We ran the study of a defect (r2SCAN+rVV10, against HSE06's band edges) on a vanadium-for-In substitution in rhombohedral InZnAsSe (space group No. 160) and found that its defect's formation energy in mid-gap, under the growth that favours it is 0.95 eV.

We ran the study of a defect (r2SCAN+rVV10, against HSE06's band edges) on a P_S center in monoclinic SbS2 (space group No. 12) and found that its defect's formation energy in mid-gap, under the growth that favours it is 1.50 eV.

When an Ag_i center in beta′-Mg9Si5 is calculated with the study of a defect (r2SCAN, against HSE06's band edges), the defect's formation energy in mid-gap, under the growth that favours it is 1.12 eV and the interstitial's formation energy in mid-gap, from its element is 1.00 eV.

We ran the study of a defect (r2SCAN+rVV10, against HSE06's band edges) on a Ni_i center in cubic AlIn7As8 (space group No. 216) and found that its defect's formation energy in mid-gap, under the growth that favours it is 1.73 eV and its interstitial's formation energy in mid-gap, from its element is 1.35 eV.

We ran the study of a defect (r2SCAN, against HSE06's band edges) on a Sr_Hf center in tetragonal ZrHfO4 (space group No. 115) and found that its defect's formation energy in mid-gap, under the growth that favours it is 0.43 eV.

We ran the study of a defect (r2SCAN, against HSE06's band edges) on a Mo_Ti center in monoclinic Ti2La2O7 (space group No. 4) and found that its defect's formation energy in mid-gap, under the growth that favours it is -1.42 eV.

When a Mo_Zn center in cubic BeZn3Se4 (space group No. 215) is calculated with the study of a defect (r2SCAN, against HSE06's band edges), the defect's formation energy in mid-gap, under the growth that favours it is 2.75 eV.

When a S_i center in dehydroxylated pyrophyllite (Al2Si4O11) is calculated with the study of a defect (r2SCAN+rVV10, against HSE06's band edges), the defect's formation energy in mid-gap, under the growth that favours it is 2.41 eV and the interstitial's formation energy in mid-gap, from its element is 2.41 eV.

When an O_N center in monoclinic Al7YN8 (space group No. 8) is calculated with the study of a defect (r2SCAN, against HSE06's band edges, with one trapped carrier's self-interaction removed), the defect's formation energy in mid-gap, under the growth that favours it is -0.11 eV.

We ran the study of a defect (r2SCAN+rVV10, against HSE06's band edges) on a H_i center in monoclinic In2Ag2Te3Se (space group No. 5) and found that its defect's formation energy in mid-gap, under the growth that favours it is 1.50 eV.

We ran the study of a defect (r2SCAN+rVV10, against HSE06's band edges) on interstitial F in Mg2CdSeS2 (space group Cmc21) and found that its defect's formation energy in mid-gap, under the growth that favours it is 1.04 eV and its interstitial's formation energy in mid-gap, from its element is -3.13 eV.

We ran the study of a defect (r2SCAN, against HSE06's band edges) on a F_i center in tetragonal SnHgCuAgTe4 (space group No. 82) and found that its defect's formation energy in mid-gap, under the growth that favours it is 1.04 eV and its interstitial's formation energy in mid-gap, from its element is -2.24 eV.